r2SCAN+rVV10 with HSE06 band edges predicts that a Ti3InN(110) contact on cubic CdS(110) (remark: this method failed a lab check: a barrier's change between two metals on one substrate) has a barrier height ΦBn of 0.04 eV and a barrier height ΦBp of 2.07 eV.
r2SCAN+rVV10 with HSE06 band edges gives a Zr2Si(001) contact on NdOBr(001) (remark: this method failed a lab check: a barrier's change between two metals on one substrate; 4f levels left out) a barrier height ΦBn of 1.07 eV and a barrier height ΦBp of 4.43 eV.
r2SCAN with HSE06 band edges predicts that the Ta3Sb–3C-SiC(110) interface (remark: this method failed its lab check) has a barrier height ΦBn of 0.36 eV and a barrier height ΦBp of 1.87 eV.
r2SCAN+rVV10 with HSE06 band edges predicts that the Ga(010)–KBr(001) (rock salt structure) interface has a barrier height ΦBn of 2.94 eV.
r2SCAN with HSE06 band edges predicts that the Sc3In–ZnO(10-10) interface (remark: this method failed its lab check) has a barrier height ΦBn of -0.30 eV and a barrier height ΦBp of 2.80 eV.
r2SCAN+rVV10 with HSE06 band edges predicts that a HfH2(112) contact on SrPo(100) (remark: this method failed a lab check: a barrier's change between two metals on one substrate) has a barrier height ΦBn of 0.21 eV and a barrier height ΦBp of 1.28 eV.
r2SCAN+rVV10 with HSE06 band edges gives the Os(0001)–ZrO2(001) (baddeleyite structure) interface a barrier height ΦBn of 1.69 eV.
r2SCAN+rVV10 with HSE06 band edges gives P63/mmc Ti3AlC2(0001) on P-3m1 Tm2O2S(0001) (remark: this method failed a lab check: a barrier's change between two metals on one substrate; 4f levels left out) a barrier height ΦBn of 0.43 eV and a barrier height ΦBp of 3.70 eV.